Calculated properties

Q: What does DFT-r2SCAN give for the (21-30) surface of LaNi3Cu2 [P6/mmm] (no spin)?
A: The surface energy is 1.7 J/m².